When silicon in an interstitial position in alpha-alumina (charge state +2, free-carrier scattering neglected, defect concentration 1 × 10²⁰ cm⁻³, directionally averaged) is calculated with r2SCAN + T-matrix and Boltzmann transport (remark: this method missed its lab check on dopants that give free carriers; the defect's scattering is probably a little low), the κL at 200 K is 40.3 W/mK, the κL at 400 K is 19.5 W/mK and the κL at 600 K is 13.8 W/mK.
We ran HSE06 on r2SCAN geometries on an O atom (bonded to 2 Ga and 1 Zn; 2.56 Å from the defect) at an O vacancy with one H 2.2 Å away (charge -1; as H on metal; the missing O was bonded to 2 Ga and 1 Zn; the metals nearest to the vacant site are Ga at 1.6 Å, Ga at 1.7 Å, Zn at 2.4 Å, Ga at 3.0 Å and Ga at 3.1 Å) in non-crystalline Ga-Zn oxide of metal composition Ga:Zn = 5:1 (remark: such values missed their lab check; a learned potential made the glass; metals trap two of the electrons; the sign means little, as η is near 1) and found that its ¹⁷O C_Q is 4.17 MHz.
When SiH2CH3 on a NiSi(010) surface terminated by both Ni and Si atoms (indexed with b < a < c) is calculated with rev-vdW-DF2 (remark: a bond is so stretched that an adsorbate may be little more than its pieces; some starts fell apart, so it may be short-lived), the nearest surface Ni distance from adsorbate Si is 2.29 angstrom, the minimum Si(ads)-Si(surf) bond distance is 2.34 angstrom, the nearest surface Si distance from adsorbate H is 1.68 angstrom, the nearest surface Ni distance from adsorbate H is 1.62 angstrom, the C–H bond length in the adsorbate is 1.10 angstrom and the C–Si bond length in the adsorbate is 1.88 angstrom.
We ran r2SCAN+rVV10 on the reaction In-O-H* + ZrCl4 → In-O-ZrCl3* + HCl (next cycle's ligand exchange; following O-H* + InMe3 → O-InMe2* + CH4 and then O-InMe2* + H2O → O-InMe(OH)* + CH4 and then O-InMe(OH)* + H2O → O-In(OH)2* + CH4; the grafted In is bonded to one O and one OH of the surface) on α-cristobalite SiO2(101) at a hydroxyl coverage of 4.9 nm⁻² (one OH per silanol Si) (1.63 nm² supercell) (remark: not checked against measurements; the starting surface has a lower form) and found that its pre-reaction adsorption energy (negative = energetically favorable) is -2.09 eV, its energy of reaction ΔEr (reactants and products both separated) is -0.52 eV, its overall reaction energy at the most favourable site found (isolated reactants → isolated products) is -0.67 eV, its reaction energy from isolated reactants to adsorbed products (before desorption) is -0.85 eV and its desorption energy E_des of the gaseous product is 0.34 eV.
When the sublimation Ga2(C4H7O3)2(Me)4(s) → Ga2(C4H7O3)2(Me)4(g) (C4H7O3 has SMILES COC(=O)C(C)[O-]) (crystal type: molecular, space group: P21, formula units per primitive cell: 2) is calculated with PBE0-D4//rev-vdW-DF2 (remark: the same calculation in rev-vdW-DF2 missed its lab check on differences between like compounds), the vibrationless sublimation energy Δ_subE at 0 K is 110.9 kJ mol⁻¹, the molar sublimation enthalpy Δ_subH_m(298 K) is 106.2 kJ mol⁻¹ and the D4 dispersion correction to the static sublimation energy is 118.1 kJ mol⁻¹.
We ran DD-r2SCAN on a pair made of copper in an interstitial position and indium replacing hafnium in monoclinic hafnium oxide (P21/c, #14) (lowest formation energy configuration for each q) (remark: not checked against measurements) and found that its lowest principal elastic dipole moment at charge 0 (positive sign: defect expands the lattice) is 7.3 eV, its second-largest principal component of the elastic dipole tensor for charge state 0 (positive if the defect expands the lattice) is 9.4 eV and its maximum eigenvalue of the elastic dipole tensor Pij for q = 0 (positive = expansive) is 14.4 eV.
When gas-phase abstraction from Hf(CH3O)4 by atomic oxygen to form Hf(CH3O)3(HCHO) and OH is calculated with PBE0-D3(BJ)//ωB97X-D3(BJ) (remark: the same calculation in ωB97M-V missed its lab check on activation energies), the activation enthalpy at 298 K relative to the separated reactants on the triplet surface is -28.2 kJ mol⁻¹.
We ran harmonic transition-state theory on optB88-vdW//rev-vdW-DF2 on the reaction CH3NCHCCH2* → CH2CCHNCH2* + H* on Al/Cu-terminated θ-CuAl2(101) (remark: the same calculation in rev-vdW-DF2 missed its lab check on barriers) and found that its log10 of the forward rate constant in s⁻¹ at 200 °C is -0.6, its log10 of the forward rate constant in s⁻¹ at 300 °C is 1.7, its log10 of the forward rate constant in s⁻¹ at 400 °C is 3.3 and its log10 of the backward rate constant in site⁻¹ s⁻¹ at 300 °C and unit coverages is 7.5.
We ran LDA on the P42/nmc tetragonal polymorph of HfO2 with 1.56% of the anion sites substituted by N and 1.56% by H (supercell of Hf32O62NH, σij = 0 for all components) (remark: the same calculation in r2SCAN+rVV10 missed its lab check) and found that its ΔE vs. Pca2_1 is 65.0 meV per formula unit.
When a pair made of substitutional tellurium and substitutional carbon in silicon (charge +1, spin 1/2, about C3v symmetry, nucleus: Si with 4 Si at 2.35 to 2.36 Å, 5.51 Å from the atom with the most spin, mean of 3 alike) is calculated with HSE (remark: sensitive to the k-mesh; the isotropic part lacks core polarization), the ²⁹Si a_iso is -11.2 MHz and the anisotropic ²⁹Si hyperfine constant b (A∥ = a + 2b) is -1.68 MHz.
We ran HSE06-D3(BJ)//r2SCAN+rVV10 on the reaction SiCl4 → SiCl3* + Cl* (dissociative adsorption) on clean anatase TiO2(101) (1.16 nm² supercell) (remark: r2SCAN+rVV10 missed its lab check on barriers; a barrierless path may exist) and found that its E(TS) − E(adsorbed reactants) is 0.25 eV, its relative energy of the TS (separated reactants = 0) is -0.58 eV, its reverse activation energy is 1.20 eV and its overall energy barrier (largest rise from any state to a subsequent one) is 0.25 eV.
We ran LAK on r2SCAN geometries on an O atom (bonded to 1 In and 2 Ga; 2.46 Å from the defect) at an O vacancy holding one H (charge -1; as H on metal; the missing O was bonded to 1 In and 2 Ga; nearest metals Ga at 1.4 Å, Ga at 1.6 Å, In at 2.4 Å, Ga at 2.8 Å and Ga at 3.4 Å) in non-crystalline In-Ga oxide of metal composition In:Ga = 1:5 (remark: such values missed their lab check; a learned potential made the glass; metals trap two of the electrons, and in HSE06 such forms are almost never as stable as charge +1) and found that its ¹⁷O C_Q is 5.00 MHz.
We ran r2SCAN+rVV10 on the reaction CuCl2(NH3)* + NH3(g) → CuCl2(NH3)2* at a top Cu atom (originally bonded to 3 O) on bare CuO(111) (1.39 nm² cell) (remark: not checked against measurements; a state may be metastable; an electron also moves, which the equation doesn't show; another spin state is close in energy; r2SCAN+rVV10 distorts this crystal's cell) and found that its reaction energy ΔE for taking up the ligand is -0.71 eV.
When a pair made of the zinc vacancy and copper replacing zinc in zinc oxide (μ_tot(q = 0) = 3 μB, μ_tot(q = -1) = 2 μB) is calculated with r²SCAN (remark: this method missed its lab check), the (0/-) CTL above the VBM is 0.23 eV and the (0/-) CTL below the CBM is 1.03 eV.
We ran DD-PBE0 on HSE06 geometries on Ca on Ga's site next to Cd on Ga's site in wurtzite GaN (P63mc) (charge +1, spin 3/2, about C1 symmetry, nucleus: Ca with 4 N at 2.19 to 2.26 Å, part of the defect, 2.26 Å from the atom with the most spin) (remark: a state with opposed spins is lower; the ground state is unsure; the isotropic part lacks core polarization) and found that its ⁴³Ca Fermi contact coupling is -5.18 MHz and its anisotropic ⁴³Ca hyperfine constant b (A∥ = a + 2b) is -1.94 MHz.
We ran r²SCAN on a freestanding 2.94 nm thick membrane with (110) surface orientation, made of molybdenum disilicide (I4/mmm, #139) (slab of 13 atomic layers, ordered N adlayer (5.6 atoms/nm²) on the top surface, 300 K, transport along [1-1-1], projected onto atomic spheres) and found that its relative contribution of atomic layer 6 from the top (molybdenum and silicon) to the ballistic conductance is 4.2 %, its relative contribution of atomic layer 7 from the top (molybdenum and silicon) to the ballistic conductance is 4.4 %, its relative contribution of atomic layer 8 from the top (molybdenum and silicon) to the ballistic conductance is 4.4 %, its relative contribution of atomic layer 9 from the top (molybdenum and silicon) to the ballistic conductance is 4.8 %, its relative contribution of atomic layer 10 from the top (molybdenum and silicon) to the ballistic conductance is 5.1 % and its relative contribution of atomic layer 11 from the top (molybdenum and silicon) to the ballistic conductance is 5.5 %.
We ran optB88-vdW on rev-vdW-DF2 geometries on an ordered monolayer of the phosphonic acid C11H26NO3P (R-PO(OH)2 → RPO3H* + H*, R = 11-aminoundecyl, H* on a surface anion) on bare AlN(10-10) (remark: this kind of calculation missed its lab check; at one density or more, protons moved, so the layer isn't quite the equation's product; at one density or more, the molecules pull a cation off the surface, and may etch it) and found that its molecular areal density of lowest energy per molecule (candidates 2.59, 3.24 and 4.32) is 3.24 molecules/nm².
We ran r2SCAN+rVV10 on the reaction Al(CH3)3(g) → Al(CH3)2* + CH3* (dissociative adsorption; Al(CH3)2 goes to the As atom and CH3 to the In atom) at a threefold atom at the trench's edge and the dimer atom that it bears (bare In and bare As) on InAs(001)-β2(2×4), clean (2.96 nm² surface cell) (remark: not checked against measurements) and found that its ΔE_ads before reaction (negative if bound) is -1.01 eV and its energy of the product relative to the separated reactants is -0.91 eV.
We ran r2SCAN+rVV10//rev-vdW-DF2 on Ti(N(CH3)2)2Cl2 adsorbed on Si-terminated C54-TiSi2(111) precovered with 7.3 CH3 per nm² (surface cell area 1.36 nm²) (remark: the same calculation in rev-vdW-DF2 missed its lab check on clean surfaces; the surface itself rearranges; the layer rearranges into a lower form than its reference; an adsorbed state may be short-lived; the layer has a lower arrangement that the search missed; may include a further rebuilding of the surface; it binds differently on the clean surface) and found that its weakening of adsorption relative to the clean surface (positive if weaker) is 1.39 eV.
When a lone Ag adatom on stepped Ir(111) at the B step (triangular microfacet) is calculated with transition-state theory on r2SCAN+rVV10 (remark: this method missed its lab check on barriers; the program warned about an electronic state), the rate constant k(25 °C) per path for descent of the step by hopping is 930000 s⁻¹, the rate constant k(100 °C) per path for descent of the step by hopping is 1.6e+07 s⁻¹, the rate constant k(250 °C) per path for descent of the step by hopping is 4.2e+08 s⁻¹ and the rate constant k(400 °C) per path for descent of the step by hopping is 2.6e+09 s⁻¹.
We ran r2SCAN + transition-state theory with a kT/h prefactor on an O-site vacancy near the SiO2 (nitrided)/SiC (4H, polar faces) interface (0.4 Å into the amorphous SiO2 from interface 1, the Si face, (0001), of 4H-SiC against nitrided SiO2, total charge +1, reaction: Si-H-Si → Si-Si + H on a nearby anion) (remark: one path at one site in one model; not checked against measurements) and found that its log10 of the ZPE-corrected forward rate constant in s⁻¹ at 125 °C is -8.9, its log10 of the ZPE-corrected forward rate constant in s⁻¹ at 400 °C is 0.3, its base-10 logarithm of the reverse rate constant (s⁻¹) including zero-point energy at 125 °C is 0.4 and its base-10 logarithm of the reverse rate constant (s⁻¹) including zero-point energy at 400 °C is 5.8.
We ran r2SCAN+rVV10 on a surface Ru atom (bonded to 9 Ru, and to O and Ru of the adsorbate; level with the adsorbate-free surface's top heavy atom) beside intact adsorbed Ru(acac)3 on clean (0001) surface of ruthenium (surface concentration Γ = 0.63 nm⁻²) (remark: partly dissociated, with a bond stretched by over 18%) and found that its min. Ru-Ru bond distance is 2.58 angstrom, its length of the longest ruthenium–ruthenium bond is 2.83 angstrom, its bond length between surface Ru and adsorbate O is 2.12 angstrom and its ruthenium–ruthenium bond length to the adsorbed species is 2.62 angstrom.
When the aqueous PAA oxidation of the Si-C bond of Si(OH)F2-CH2SiH3, cluster model of SiC or SiCO (1 M etchant, +3 explicit H2O, multi-step oxidation) is calculated with ωB97M-V/SMD//B3LYP-D4 (remark: this method missed its lab check; in ωB97M-V/SMD it lies below a neighboring minimum, so is no barrier from that side), the ΔG‡(TS1) vs. separated reactants (Si–O formation + H transfer, 25 °C) is 50.0 kJ mol⁻¹.
We ran optB86b-vdW on r2SCAN geometries on germanium diffusing by the vacancy mechanism in IrAl (Pm-3m, #221) (occupying the Al lattice site, associated with a missing Al atom) (remark: not checked against measurements) and found that its binding energy of the solute–vacancy pair (positive values mean binding) is 0.37 eV.
When the transition structure for formation of ScHBr2 and SiHBrCl2 via gas-phase ligand exchange of ScBr3 with SiH2Cl2 (S = 0 pathway, step 1 of 2) is calculated with ωB97X-D3(BJ), the Sc-Br internuclear distance for the bond broken in going from reactants to products is 2.60 angstrom, the MBO(Sc–Br) for the bond broken during the reaction is 0.62, the Si-H internuclear distance for the bond broken in going from reactants to products is 1.54 angstrom, the MBO(Si–H) for the bond broken during the reaction is 0.68, the Sc-H internuclear distance for the bond formed in going from reactants to products is 2.04 angstrom and the Sc-H Mayer bond order (bond formed by the reaction) is 0.23.
When tetragonal (P42/nmc) ZrO2:Tb with Tb at a cation-site fraction of 12.5% and compensating V_O at an O-site fraction of 3.12% (zero stress, one Zr28Tb4O62 special quasirandom structure (SQS)) is calculated with LDA (remark: the same calculation in r2SCAN+rVV10 missed its lab check; a more distorted form of the stress-free polar phase is lower), the ΔE vs. Pca2_1 is -73.1 meV per formula unit.
We ran DD-r2SCAN on a pair made of tungsten replacing hafnium and silicon replacing hafnium in ordered Hf0.5Zr0.5O2 (Pc, #7) (ordered alloy, lowest-energy configuration for each charge state) (remark: not checked against measurements) and found that its defect relaxation volume in charge state +2 at EF = E_VBM is -5.0 Å3, its relaxation volume in charge state +2 with the Fermi level at the conduction band minimum is -0.7 Å3, its gradient of formation energy against tensile biaxial strain, (001) plane, charge +2, p-type limit (EF at VBM) is -28 meV/% and its strain derivative of the defect formation energy under uniaxial tension along [100], charge state +2, Fermi level at the VBM is -113 meV/%.
We ran r²SCAN on an O atom (bonded to 1 Ga and 3 Zn; 3.86 Å from the defect) at an O vacancy (charge 0; the missing O was bonded to 1 Ga and 3 Zn; nearest metals Zn at 1.4 Å, Zn at 1.8 Å, Zn at 1.8 Å, Ga at 3.2 Å and Zn at 3.2 Å) in amorphous Ga-Zn oxide (Ga:Zn = 1:2) (remark: such values missed their lab check; a learned potential made the glass; includes a lasting rearrangement of the glass) and found that its ¹⁷O C_Q is 1.29 MHz and its asymmetry parameter η of the electric field gradient tensor is 0.22.
We ran HSE06 on r2SCAN geometries on an extra Y atom in porous OSG (SiCOH) with CH3:Si = 2:3 (mean over the most stable site of each cell) (remark: not checked against measurements; the glass is a bond-switching model) and found that its (2+/+) CTL above the VBM is 1.73 eV and its (+/0) CTL above the VBM is 5.57 eV.
When Si/Ti co-doped tetragonal ZrO2 (P42/nmc) with 3.12% Si and 3.12% Ti on the cation sites (zero stress, one Zr30SiTiO64 special quasirandom structure (SQS)) is calculated with LDA (remark: the same calculation in r2SCAN+rVV10 missed its lab check), the orientationally averaged static dielectric constant, clamped cell is 38.0, the ε_min^S (static, smallest principal value) is 23.8, the intermediate principal component of the static permittivity tensor (clamped) is 43.0 and the largest principal static dielectric constant at fixed strain is 47.3.
When gaseous BCl(PH3) (name: chloro(phosphine)boron) is calculated with binary-encounter-Bethe (BEB) theory on G0W0 levels//ωB97X-D3(BJ) (remark: not checked against measurements; a ground state's spin is unsure), the total electron ionization cross section at 70 eV is 10.6 Å², the total electron ionization cross section at 100 eV is 9.95 Å², the total electron ionization cross section at 200 eV is 7.44 Å², the total electron ionization cross section at 500 eV is 4.16 Å² and the total electron ionization cross section at 1000 eV is 2.47 Å².
When interstitial O near the a-HfO2/a-SiO2 interface (3.4 Å deep in the amorphous HfO2 measured from interface #2, number of bonds: 2 to O for charge +2 e, 4 to Hf for charge -2 e) is calculated with HISS (remark: one site in one model; a metastable level in HSE06; includes a wider rearrangement of the stack; the defect moves or rebonds away from this site; the same calculation in HSE06 missed its lab check), the -1/-2 CTL referenced to the VBM of amorphous HfO2 is 2.13 eV.